DFT results

FeTi2S4 (space group C2/m); r2SCAN; near-Fermi-level density of states (DOS, window half-width ≈ 0.2 eV): 0.517 states/eV per atom
SrY2B2O7 (space group R32); PBE (remark: doubtful: it includes the strain energy of another functional's geometry); formation energy per atom: -2.94 eV per atom
(11-20)-oriented Sn2GeSeTe2 surface (space group P3m1), d_slab = 4.3 Å; optB86b-vdW; computed E_g^dir: 1.103 eV
(1 0 0)-oriented CaCo2P2 surface (space group I4/mmm), d_slab = 3.8 Å; CHGNet 0.3.0 (machine-learned potential); specific surface energy: 0.94 J m⁻²
MoSi7C8 (space group R3m); TPSS (remark: doubtful: it includes the strain energy of another functional's geometry); formation energy per atom: -0.21 eV per atom
2H-tin disulfide, two-dimensional (2D) nanosheet, layer count 1; revPBE+D3(BJ); valence band maximum below the vacuum level: 6.96 eV; vs experimental value: SnS2 (P-3m1): ionisation energy 6.44 eV (single crystal, 300 K, slight surface contamination, possible band bending, XPS)
GeO (germanium monoxide) (space group P4/nmm), two-dimensional (2D) nanosheet, layer count 1; GLLB-SC; conduction-band effective mass: 0.45 mₑ
PtSSe, neutral antisite sulfur on the selenium sublattice in a sheet, supercell of 36 atoms; PBEsol; vertical height h between the lowest and highest atoms: 2.571 Å; mean radial shift ⟨Δr⟩ of the defect's first neighbours (negative if inward): -0.010 Å; maximum atomic displacement in the host lattice: 0.039 Å
ordered Hf0.5Ti0.5SiTe4, two-dimensional (2D) nanosheet; PBEsol0; computed electronic band gap: 1.82 eV
ordered Sc0.6Al0.4N (space group R-3m), oxygen dopant on a nitrogen site (next to 3 Al and 3 Sc), 20% O substitution; PBEsol (remark: doubtful); net spin magnetisation per cell: 0.120 μB; maximum site-projected spin moment: 0.025 μB
(11-20)-oriented ordered Sn0.25Si0.75 surface (space group P3m1), hydrogen-terminated film, 6.1 Å thick; LDA; valence band maximum below the vacuum level: 5.22 eV
Zn6S5Se (space group Cm), neutral Se-on-S antisite (site 2 of 5), 24-atom cell, from the pure elements; PBE; formation enthalpy: 0.27 eV